Computed values

Calculations on a surface Si atom (bonded to 3 N, and to O of the adsorbate; 1.4 Å below the adsorbate-free surface's top heavy atom) beside reacted atomic O (turned into H2NO (with NH2 from the slab, on Si)) on β-Si3N4(0001) (6.0 NH2/nm², 6.0 NH/nm²) (θ = 0.67 nm⁻²) with HSE06 ΔSCF on r²SCAN+rVV10 geometries (remark: its lab check passed, but had no case like this; other products may be lower) yield a BE(Si 2p3/2) relative to E_vac of the surface prior to adsorption (single-line experimental calibration) of 105.07 eV and a ΔBE(Si 2p3/2) vs. the substrate peak of 0.40 eV.

With PBEsol ΔSCF on r²SCAN+rVV10 geometries, we obtain for a surface Si atom (bonded to 4 O; 2.2 Å below the adsorbate-free surface's top heavy atom) beside reacted ClF3 (split into ClF (with no bond to the surface), CH3F (with CH3 from the slab, with no bond to the surface) and F (on Si)) on am-SiO2 with a surface concentration of 4.1 Si-CH3 moieties per nm² (θ = 0.69 nm⁻²) (remark: its lab check passed, but had no case like this; one small patch, and a learned potential made the glass; other products may be lower) a BE(Si 2p3/2) relative to E_vac of the surface prior to adsorption (single-line experimental calibration) of 107.85 eV and a ΔBE(Si 2p3/2) vs. the substrate peak of 0.02 eV.

Calculations on a surface Si atom (bonded to Cl and 2 Si, and to Cl of the adsorbate; 1.6 Å below the adsorbate-free surface's top heavy atom) beside reacted Cl2 (split into 2 × Cl (on Si)) on (2×1)-reconstructed Si(100) surface with each dimer atom capped by one Cl (θ = 0.85 nm⁻²) with HSE06 ΔSCF on r²SCAN+rVV10 geometries (remark: other products may be lower) yield a BE(Si 2p3/2) relative to E_vac of the surface prior to adsorption (single-line experimental calibration) of 107.18 eV and a ΔBE(Si 2p3/2) vs. the substrate peak of 2.11 eV.

With PBEsol ΔSCF on r²SCAN+rVV10 geometries, we obtain for a surface Si atom (bonded to 3 Co, and to N of the adsorbate; 0.2 Å above the adsorbate-free surface's top heavy atom) beside intact adsorbed SiH2(NHtBu)2 on bare CoSi2(111), ending in a Si-Co-Si trilayer (coverage 0.91 per nm²) (remark: its lab check passed, but had no case like this; at best metastable, as a reacted form is lower) a Si 2p3/2 core-level binding energy relative to EF (calibrated against one experimental peak) of 99.58 eV and a ΔBE(Si 2p3/2) vs. the substrate peak of 0.00 eV.

With RPBE ΔSCF on r²SCAN+rVV10 geometries, we obtain for a surface Si atom (bonded to 3 Si and 4 Ti, and to N of the adsorbate; level with the adsorbate-free surface's top heavy atom) beside intact adsorbed benzotriazole on clean C54 TiSi2(001) surface (θ = 0.64 nm⁻²) (remark: its lab check passed, but had no case like this; the thin slab distorts; the surface is metastable, as it has a lower form) a Si 2p3/2 core-level binding energy relative to EF (calibrated against one experimental peak) of 99.63 eV and a ΔBE(Si 2p3/2) vs. the substrate peak of 0.55 eV.

With r²SCAN ΔSCF on r²SCAN+rVV10 geometries, we obtain for a Si atom (in C8H20N2Si; bonded to 2 N, and to 2 Ru of the surface) of reacted SiH2(NHtBu)2 (split into C8H21N2Si (on Ru) and H (on Ru)) on clean Ru(0001) surface (θ = 0.63 nm⁻²) (remark: its lab check passed, but had no case like this; other products may be lower) a Si 2p3/2 core-level binding energy relative to EF (calibrated against one experimental peak) of 100.18 eV.

With PBEsol ΔSCF on r²SCAN+rVV10 geometries, we obtain for a Si atom (bonded to N and 3 C; one of 2 alike) of intact adsorbed SiMe3(NHSiMe3) on p(2×2)-O/Ir(111) (0.25 ML, fcc hollow) (θ = 0.98 nm⁻²) (remark: its lab check passed, but had no case like this) a Si 2p3/2 core-level binding energy relative to EF (calibrated against one experimental peak) of 99.73 eV.

With r²SCAN ΔSCF on r²SCAN+rVV10 geometries, we obtain for a surface Si atom (bonded to 4 Ni and Si, and to N of the adsorbate; level with the adsorbate-free surface's top heavy atom) beside intact adsorbed N2O on pristine NiSi(010) in the Pnma setting with b as the smallest lattice parameter (θ = 0.89 nm⁻²) (remark: its lab check passed, but had no case like this; the thin slab distorts; the surface is metastable, as it has a lower form; at best metastable, as a reacted form is lower; a bond of the surface opens) a Si 2p3/2 core-level binding energy relative to EF (calibrated against one experimental peak) of 99.56 eV, a ΔBE(Si 2p3/2) vs. the substrate peak of -0.01 eV, a Si 2p3/2 initial-state shift vs. the substrate line of -0.04 eV and a ΔBE_final(Si 2p3/2) vs. substrate peak of 0.03 eV.